Computed values

When the gas-phase ligand exchange SiH3I + BH3 → SiH4 + BH2I is calculated with transition-state theory with Eckart tunneling on ωB97M-V//ωB97X-D3(BJ) (remark: not checked against measurements), the common logarithm of the high-pressure limiting rate coefficient in cm³ molecule⁻¹ s⁻¹ at 100 °C is -19.6, the common logarithm of the high-pressure limiting rate coefficient in cm³ molecule⁻¹ s⁻¹ at 200 °C is -18.1, the common logarithm of the high-pressure limiting rate coefficient in cm³ molecule⁻¹ s⁻¹ at 300 °C is -17.2 and the common logarithm of the high-pressure limiting rate coefficient in cm³ molecule⁻¹ s⁻¹ at 400 °C is -16.5.
We ran transition-state theory with Eckart tunneling on PW6B95-D3(BJ)//ωB97X-D3(BJ) on the abstraction (PhEt)Ru(C4H6) + F → Ru(cyclo[C(CHCH<sub>3</sub>)CHCHCHCHCH])(CH<sub>2</sub>CHCHCH<sub>2</sub>) + HF in the gas phase (PhEt: ethylbenzene) (remark: not checked against measurements; in ωB97M-V at 300 °C it's limited by collisions, so only an upper bound; overstated, as the saddle lies below the reactants) and found that its common logarithm of the high-pressure limiting rate coefficient in cm³ molecule⁻¹ s⁻¹ at 100 °C is -9.3, its common logarithm of the high-pressure limiting rate coefficient in cm³ molecule⁻¹ s⁻¹ at 200 °C is -9.2, its common logarithm of the high-pressure limiting rate coefficient in cm³ molecule⁻¹ s⁻¹ at 300 °C is -9.2 and its common logarithm of the high-pressure limiting rate coefficient in cm³ molecule⁻¹ s⁻¹ at 400 °C is -9.2.
When the gas-phase protolysis Ru(Me-amd)2(CO)2 + HI → Ru(Me-amd)I(CO)2 + HMe-amd (HMe-amd: N,N'-dimethylacetamidine, Me-amd: N,N'-dimethylacetamidinate) is calculated with transition-state theory with Eckart tunneling on PW6B95-D3(BJ)//ωB97X-D3(BJ) (remark: the same calculation in ωB97M-V missed its lab check on rates; overstated, as the saddle lies below the reactants; the pair may be trapped as a complex), the common logarithm of the high-pressure limiting rate coefficient in cm³ molecule⁻¹ s⁻¹ at 100 °C is -9.8, the common logarithm of the high-pressure limiting rate coefficient in cm³ molecule⁻¹ s⁻¹ at 200 °C is -10.4, the common logarithm of the high-pressure limiting rate coefficient in cm³ molecule⁻¹ s⁻¹ at 300 °C is -11.0 and the common logarithm of the high-pressure limiting rate coefficient in cm³ molecule⁻¹ s⁻¹ at 400 °C is -11.4.
We ran transition-state theory with Eckart tunneling on PW6B95-D3(BJ)//ωB97X-D3(BJ) on SiH<sub>2</sub>IN(CH<sub>3</sub>)<sub>2</sub> + HI → SiHI<sub>2</sub>N(CH<sub>3</sub>)<sub>2</sub> + H<sub>2</sub> (gas-phase protonolysis) (remark: the same calculation in ωB97M-V missed its lab check on rates) and found that its common logarithm of the high-pressure limiting rate coefficient in cm³ molecule⁻¹ s⁻¹ at 100 °C is -30.2, its common logarithm of the high-pressure limiting rate coefficient in cm³ molecule⁻¹ s⁻¹ at 200 °C is -26.5, its common logarithm of the high-pressure limiting rate coefficient in cm³ molecule⁻¹ s⁻¹ at 300 °C is -24.1 and its common logarithm of the high-pressure limiting rate coefficient in cm³ molecule⁻¹ s⁻¹ at 400 °C is -22.4.
We ran transition-state theory with Eckart tunneling on r2SCAN-D4//ωB97X-D3(BJ) on the gas-phase reaction Hf(MeCp)2(CH3)2 + cyclo[NHSiH2NHSiH2] → Hf(NHSiH2NHSiH2(cyclo[C(CH3)CHCHCHCH]))(MeCp)(CH3)2 (second reactant: a molecular model of a silazane ring of two Si; surface modeled: silicon nitride) (remark: not checked against measurements; a structure keeps a stray imaginary mode; a lower saddle may exist) and found that its common logarithm of the high-pressure limiting rate coefficient in cm³ molecule⁻¹ s⁻¹ at 100 °C is -33.5, its common logarithm of the high-pressure limiting rate coefficient in cm³ molecule⁻¹ s⁻¹ at 200 °C is -29.9, its common logarithm of the high-pressure limiting rate coefficient in cm³ molecule⁻¹ s⁻¹ at 300 °C is -27.5 and its common logarithm of the high-pressure limiting rate coefficient in cm³ molecule⁻¹ s⁻¹ at 400 °C is -25.8.
When the gas-phase reaction RuCp2 + SiCl(OSiH3)3 → RuCpCl + Si(OSiH3)3(cyclo[CHCHCHCHCH]) (second reactant: a molecular model of a chloride; surface modeled: silica) is calculated with transition-state theory with Eckart tunneling on r2SCAN-D4//ωB97X-D3(BJ) (remark: not checked against measurements), the common logarithm of the high-pressure limiting rate coefficient in cm³ molecule⁻¹ s⁻¹ at 100 °C is -46.5, the common logarithm of the high-pressure limiting rate coefficient in cm³ molecule⁻¹ s⁻¹ at 200 °C is -40.1, the common logarithm of the high-pressure limiting rate coefficient in cm³ molecule⁻¹ s⁻¹ at 300 °C is -35.9 and the common logarithm of the high-pressure limiting rate coefficient in cm³ molecule⁻¹ s⁻¹ at 400 °C is -32.8.
We ran transition-state theory with Eckart tunneling on PBE0-D3(BJ)//ωB97X-D3(BJ) on the gas-phase abstraction Si(CH3)3(N(CH3)2) + NH2 → Si(CH3)3(N(CH2)(CH3)) + NH3 and found that its common logarithm of the high-pressure limiting rate coefficient in cm³ molecule⁻¹ s⁻¹ at 100 °C is -12.5, its common logarithm of the high-pressure limiting rate coefficient in cm³ molecule⁻¹ s⁻¹ at 200 °C is -12.6, its common logarithm of the high-pressure limiting rate coefficient in cm³ molecule⁻¹ s⁻¹ at 300 °C is -12.7 and its common logarithm of the high-pressure limiting rate coefficient in cm³ molecule⁻¹ s⁻¹ at 400 °C is -12.7.
When the gas-phase protolysis Pt(MeCp)(CH3)3 + CH3SH → Pt(CH3S)(MeCp)(CH3)2 + CH4 is calculated with transition-state theory with Eckart tunneling on PW6B95-D3(BJ)//ωB97X-D3(BJ) (remark: the same calculation in ωB97M-V missed its lab check on rates), the common logarithm of the high-pressure limiting rate coefficient in cm³ molecule⁻¹ s⁻¹ at 100 °C is -33.4, the common logarithm of the high-pressure limiting rate coefficient in cm³ molecule⁻¹ s⁻¹ at 200 °C is -29.5, the common logarithm of the high-pressure limiting rate coefficient in cm³ molecule⁻¹ s⁻¹ at 300 °C is -26.9 and the common logarithm of the high-pressure limiting rate coefficient in cm³ molecule⁻¹ s⁻¹ at 400 °C is -25.1.
When the gas-phase ligand exchange Ru(acac)2(CO)2 + SiH2I2 → Ru(acac)I(CO)2 + SiH2IOC(CH3)(CHC(CH3)(O)) (acac: acetylacetonate) is calculated with transition-state theory with Eckart tunneling on PBE0-D3(BJ)//ωB97X-D3(BJ) (ωB97X-V for some structures) (remark: not checked against measurements), the common logarithm of the high-pressure limiting rate coefficient in cm³ molecule⁻¹ s⁻¹ at 100 °C is -24.7, the common logarithm of the high-pressure limiting rate coefficient in cm³ molecule⁻¹ s⁻¹ at 200 °C is -22.9, the common logarithm of the high-pressure limiting rate coefficient in cm³ molecule⁻¹ s⁻¹ at 300 °C is -21.7 and the common logarithm of the high-pressure limiting rate coefficient in cm³ molecule⁻¹ s⁻¹ at 400 °C is -20.9.
When the gas-phase protolysis Pt(CH3)2CpI + HI → Pt(CH3)CpI2 + CH4 is calculated with transition-state theory with Eckart tunneling on PBE0-D3(BJ)//ωB97X-D3(BJ) (remark: the same calculation in ωB97M-V missed its lab check on rates), the common logarithm of the high-pressure limiting rate coefficient in cm³ molecule⁻¹ s⁻¹ at 100 °C is -26.8, the common logarithm of the high-pressure limiting rate coefficient in cm³ molecule⁻¹ s⁻¹ at 200 °C is -24.1, the common logarithm of the high-pressure limiting rate coefficient in cm³ molecule⁻¹ s⁻¹ at 300 °C is -22.3 and the common logarithm of the high-pressure limiting rate coefficient in cm³ molecule⁻¹ s⁻¹ at 400 °C is -21.0.
When the gas-phase ligand exchange MoOF4 + SiH2I2 → MoOF3I + SiH2FI is calculated with transition-state theory with Eckart tunneling on PW6B95-D3(BJ)//ωB97X-D3(BJ) (remark: not checked against measurements; part of the path wasn't followed, so the barrier may be higher), the common logarithm of the high-pressure limiting rate coefficient in cm³ molecule⁻¹ s⁻¹ at 100 °C is -20.8, the common logarithm of the high-pressure limiting rate coefficient in cm³ molecule⁻¹ s⁻¹ at 200 °C is -19.6, the common logarithm of the high-pressure limiting rate coefficient in cm³ molecule⁻¹ s⁻¹ at 300 °C is -18.7 and the common logarithm of the high-pressure limiting rate coefficient in cm³ molecule⁻¹ s⁻¹ at 400 °C is -18.1.
We ran transition-state theory with Eckart tunneling on r2SCAN-D4//ωB97X-D3(BJ) on gas-phase protolytic ligand exchange between NbBr<sub>5</sub> and CH<sub>3</sub>CH(CH<sub>3</sub>)OH forming Nb(CH<sub>3</sub>CH(CH<sub>3</sub>)O)Br<sub>4</sub> and HBr (remark: the same calculation in ωB97M-V missed its lab check on rates; overstated, as the saddle lies below the reactants) and found that its common logarithm of the high-pressure limiting rate coefficient in cm³ molecule⁻¹ s⁻¹ at 100 °C is -13.4, its common logarithm of the high-pressure limiting rate coefficient in cm³ molecule⁻¹ s⁻¹ at 200 °C is -13.9, its common logarithm of the high-pressure limiting rate coefficient in cm³ molecule⁻¹ s⁻¹ at 300 °C is -14.2 and its common logarithm of the high-pressure limiting rate coefficient in cm³ molecule⁻¹ s⁻¹ at 400 °C is -14.4.
When the gas-phase reaction RuCp2 + Si(NH2)(OSiH3)3 → Ru(NH2)Cp + Si(OSiH3)3(cyclo[CHCHCHCHCH]) (second reactant: a molecular model of an amino group on oxide; surface modeled: silicon oxynitride) is calculated with transition-state theory with Eckart tunneling on r2SCAN-D4//ωB97X-D3(BJ) (remark: not checked against measurements; another of the model's groups binds in the highest saddle, which may lie too low), the common logarithm of the high-pressure limiting rate coefficient in cm³ molecule⁻¹ s⁻¹ at 100 °C is -53.9, the common logarithm of the high-pressure limiting rate coefficient in cm³ molecule⁻¹ s⁻¹ at 200 °C is -44.6, the common logarithm of the high-pressure limiting rate coefficient in cm³ molecule⁻¹ s⁻¹ at 300 °C is -39.7 and the common logarithm of the high-pressure limiting rate coefficient in cm³ molecule⁻¹ s⁻¹ at 400 °C is -36.4.
We ran transition-state theory with Eckart tunneling on r2SCAN-D4//ωB97X-D3(BJ) on HfCl<sub>3</sub>F + HF → HfCl<sub>2</sub>F<sub>2</sub> + HCl (gas-phase protonolysis) (remark: the same calculation in ωB97M-V missed its lab check on rates) and found that its common logarithm of the high-pressure limiting rate coefficient in cm³ molecule⁻¹ s⁻¹ at 100 °C is -10.7, its common logarithm of the high-pressure limiting rate coefficient in cm³ molecule⁻¹ s⁻¹ at 200 °C is -11.1, its common logarithm of the high-pressure limiting rate coefficient in cm³ molecule⁻¹ s⁻¹ at 300 °C is -11.4 and its common logarithm of the high-pressure limiting rate coefficient in cm³ molecule⁻¹ s⁻¹ at 400 °C is -11.6.
When the gas-phase protolysis GeH4 + (CH3)2NNH2 → GeH3NHN(CH3)2 + H2 is calculated with transition-state theory with Eckart tunneling on PW6B95-D3(BJ)//ωB97X-D3(BJ) (remark: the same calculation in ωB97M-V missed its lab check on rates), the common logarithm of the high-pressure limiting rate coefficient in cm³ molecule⁻¹ s⁻¹ at 100 °C is -41.5, the common logarithm of the high-pressure limiting rate coefficient in cm³ molecule⁻¹ s⁻¹ at 200 °C is -35.6, the common logarithm of the high-pressure limiting rate coefficient in cm³ molecule⁻¹ s⁻¹ at 300 °C is -31.8 and the common logarithm of the high-pressure limiting rate coefficient in cm³ molecule⁻¹ s⁻¹ at 400 °C is -29.0.
We ran transition-state theory with Eckart tunneling on PBE0-D3(BJ)//ωB97X-D3(BJ) on gas-phase protolytic ligand exchange between MoF<sub>5</sub> and HN(CH<sub>3</sub>)<sub>2</sub> forming Mo(N(CH<sub>3</sub>)<sub>2</sub>)F<sub>4</sub> and HF (remark: the same calculation in ωB97M-V missed its lab check on rates; overstated, as the saddle lies below the reactants) and found that its common logarithm of the high-pressure limiting rate coefficient in cm³ molecule⁻¹ s⁻¹ at 100 °C is -13.0, its common logarithm of the high-pressure limiting rate coefficient in cm³ molecule⁻¹ s⁻¹ at 200 °C is -13.4, its common logarithm of the high-pressure limiting rate coefficient in cm³ molecule⁻¹ s⁻¹ at 300 °C is -13.6 and its common logarithm of the high-pressure limiting rate coefficient in cm³ molecule⁻¹ s⁻¹ at 400 °C is -13.7.
We ran transition-state theory with Eckart tunneling on PBE0-D3(BJ)//ωB97X-D3(BJ) on the protolytic cleavage of a ligand from ReF6 by (CH3)2NNH2 yielding Re(CH3N(CH3)NH)F5 and HF in the gas phase (remark: the same calculation in ωB97M-V missed its lab check on rates; overstated, as the saddle lies below the reactants; strong spin-orbit coupling is left out) and found that its common logarithm of the high-pressure limiting rate coefficient in cm³ molecule⁻¹ s⁻¹ at 100 °C is -13.7, its common logarithm of the high-pressure limiting rate coefficient in cm³ molecule⁻¹ s⁻¹ at 200 °C is -14.2, its common logarithm of the high-pressure limiting rate coefficient in cm³ molecule⁻¹ s⁻¹ at 300 °C is -14.5 and its common logarithm of the high-pressure limiting rate coefficient in cm³ molecule⁻¹ s⁻¹ at 400 °C is -14.7.
We ran transition-state theory with Eckart tunneling on PW6B95-D3(BJ)//ωB97X-D3(BJ) on In(CH<sub>3</sub>)<sub>2</sub>F + HF → In(CH<sub>3</sub>)F<sub>2</sub> + CH<sub>4</sub> (gas-phase protonolysis) (remark: the same calculation in ωB97M-V missed its lab check on rates) and found that its common logarithm of the high-pressure limiting rate coefficient in cm³ molecule⁻¹ s⁻¹ at 100 °C is -17.4, its common logarithm of the high-pressure limiting rate coefficient in cm³ molecule⁻¹ s⁻¹ at 200 °C is -16.5, its common logarithm of the high-pressure limiting rate coefficient in cm³ molecule⁻¹ s⁻¹ at 300 °C is -15.8 and its common logarithm of the high-pressure limiting rate coefficient in cm³ molecule⁻¹ s⁻¹ at 400 °C is -15.3.
We ran transition-state theory with Eckart tunneling on PW6B95-D3(BJ)//ωB97X-D3(BJ) on the insertion channel of the gas-phase SiF<sub>2</sub> + VCl<sub>4</sub> reaction leading to V(SiClF<sub>2</sub>)Cl<sub>3</sub> (remark: the same calculation in ωB97M-V missed its lab check on rates; overstated, as the saddle lies below the reactants; may be far slower at low pressure) and found that its common logarithm of the high-pressure limiting rate coefficient in cm³ molecule⁻¹ s⁻¹ at 100 °C is -12.8, its common logarithm of the high-pressure limiting rate coefficient in cm³ molecule⁻¹ s⁻¹ at 200 °C is -13.0, its common logarithm of the high-pressure limiting rate coefficient in cm³ molecule⁻¹ s⁻¹ at 300 °C is -13.1 and its common logarithm of the high-pressure limiting rate coefficient in cm³ molecule⁻¹ s⁻¹ at 400 °C is -13.2.
When Rh(CH<sub>2</sub>CHCH<sub>2</sub>)(CO) + HF → RhH(CH<sub>2</sub>CHCH<sub>2</sub>)F(CO) (gas phase, oxidative addition) is calculated with transition-state theory with Eckart tunneling on ωB97M-V//ωB97X-D3(BJ) (remark: this method missed its lab check on rates; may be far slower at low pressure), the common logarithm of the high-pressure limiting rate coefficient in cm³ molecule⁻¹ s⁻¹ at 100 °C is -18.5, the common logarithm of the high-pressure limiting rate coefficient in cm³ molecule⁻¹ s⁻¹ at 200 °C is -17.4, the common logarithm of the high-pressure limiting rate coefficient in cm³ molecule⁻¹ s⁻¹ at 300 °C is -16.6 and the common logarithm of the high-pressure limiting rate coefficient in cm³ molecule⁻¹ s⁻¹ at 400 °C is -16.1.
We ran transition-state theory with Eckart tunneling on PBE0-D3(BJ)//ωB97X-D3(BJ) on the gas-phase protolysis Ta((CH3)3CN)(N(CH3)2)3 + N2H4 → Ta((CH3)3CN)(N(CH3)2)2(NH2NH) + HN(CH3)2 (remark: the same calculation in ωB97M-V missed its lab check on rates) and found that its common logarithm of the high-pressure limiting rate coefficient in cm³ molecule⁻¹ s⁻¹ at 100 °C is -16.3, its common logarithm of the high-pressure limiting rate coefficient in cm³ molecule⁻¹ s⁻¹ at 200 °C is -16.1, its common logarithm of the high-pressure limiting rate coefficient in cm³ molecule⁻¹ s⁻¹ at 300 °C is -15.9 and its common logarithm of the high-pressure limiting rate coefficient in cm³ molecule⁻¹ s⁻¹ at 400 °C is -15.8.
We ran transition-state theory with Eckart tunneling on r2SCAN-D4//ωB97X-D3(BJ) on Rh(CH<sub>2</sub>CHCH<sub>2</sub>)<sub>3</sub> + HBr → Rh(CH<sub>2</sub>CHCH<sub>2</sub>)<sub>2</sub>Br + CH<sub>3</sub>CHCH<sub>2</sub> (gas-phase protonolysis) (remark: the same calculation in ωB97M-V missed its lab check on rates) and found that its common logarithm of the high-pressure limiting rate coefficient in cm³ molecule⁻¹ s⁻¹ at 100 °C is -14.6, its common logarithm of the high-pressure limiting rate coefficient in cm³ molecule⁻¹ s⁻¹ at 200 °C is -14.4, its common logarithm of the high-pressure limiting rate coefficient in cm³ molecule⁻¹ s⁻¹ at 300 °C is -14.3 and its common logarithm of the high-pressure limiting rate coefficient in cm³ molecule⁻¹ s⁻¹ at 400 °C is -14.2.
When the bimolecular gas-phase exchange BCl(CH<sub>2</sub>CH<sub>3</sub>)<sub>2</sub> + Zn(C<sub>2</sub>H<sub>5</sub>)<sub>2</sub> → B(CH<sub>2</sub>CH<sub>3</sub>)<sub>3</sub> + Zn(C<sub>2</sub>H<sub>5</sub>)Cl is calculated with transition-state theory with Eckart tunneling on r2SCAN-D4//ωB97X-D3(BJ) (remark: not checked against measurements; overstated, as the saddle lies below the reactants), the common logarithm of the high-pressure limiting rate coefficient in cm³ molecule⁻¹ s⁻¹ at 100 °C is -16.7, the common logarithm of the high-pressure limiting rate coefficient in cm³ molecule⁻¹ s⁻¹ at 200 °C is -16.6, the common logarithm of the high-pressure limiting rate coefficient in cm³ molecule⁻¹ s⁻¹ at 300 °C is -16.5 and the common logarithm of the high-pressure limiting rate coefficient in cm³ molecule⁻¹ s⁻¹ at 400 °C is -16.4.
When MoCl<sub>4</sub> + GeH<sub>4</sub> → MoH(GeH<sub>3</sub>)Cl<sub>4</sub> (gas phase, oxidative addition) is calculated with transition-state theory with Eckart tunneling on PW6B95-D3(BJ)//ωB97X-D3(BJ) (remark: the same calculation in ωB97M-V missed its lab check on rates; part of the path wasn't followed, so the barrier may be higher; needs a change of spin, so may be far slower; may be far slower at low pressure; a path in another spin may be far faster), the log10 of the singlet-channel high-pressure limiting rate coefficient in cm³ molecule⁻¹ s⁻¹ at 100 °C is -31.2, the log10 of the singlet-channel high-pressure limiting rate coefficient in cm³ molecule⁻¹ s⁻¹ at 200 °C is -27.4, the log10 of the singlet-channel high-pressure limiting rate coefficient in cm³ molecule⁻¹ s⁻¹ at 300 °C is -24.9 and the log10 of the singlet-channel high-pressure limiting rate coefficient in cm³ molecule⁻¹ s⁻¹ at 400 °C is -23.2.